DFT results

r2SCAN+rVV10 predicts that Pd1 Pt1 Sr1 (space group Imma, No. 74) (remark: doubtful: it includes the strain energy of another functional's geometry) has a mixing energy relative to SrPt2 and SrPd2 in the Fd-3m structure of -10.55 meV atom⁻¹.